At the PBE level, the (11-20) surface of BaHgO2 (space group R-3m) (4.2 Å film) shows a surface energy σ of 0.29 J m-2.

At the PBE level, an ordered PbS0.5Se0.5(11-20) slab (space group R-3m) (8.6-Å-thick slab) shows a surface energy σ of 0.23 J m-2.

At the r2SCAN level, a Hf3As2S3(10-10) slab (space group P-62m) (18.5-Å-thick slab) (remark: doubtful: it includes the strain energy of another functional's geometry) shows a surface energy σ of 1.49 J m-2.

According to LDA, a Fe4Co(001) slab (space group I4/mmm) (7.0-Å-thick slab) (remark: doubtful: it includes the strain energy of another functional's geometry) has a surface energy σ of 3.35 J m-2.

According to rev-vdW-DF2, the (001) surface of MnP-type PdSi (space group Pnma) (12.4 Å film) (remark: doubtful: it includes the strain energy of another functional's geometry) has a surface energy σ of 1.83 J m-2.

According to r2SCAN, a delta′-niobium(III) nitride(10-10) slab (space group P6_3/mmc) (7.7-Å-thick slab) (remark: doubtful: it includes the strain energy of another functional's geometry) has a surface energy σ of 2.32 J m-2.

At the PBEsol level, a NaGa4(100) slab (space group I4/mmm) (6.3-Å-thick slab) shows a surface energy σ of 0.72 J m-2.

At the r2SCAN+rVV10 level, an ordered NiSi0.5Ge0.5(010) slab (space group Pmc2_1) (11.3-Å-thick slab) (remark: doubtful: it includes the strain energy of another functional's geometry) shows a surface energy σ of 2.44 J m-2.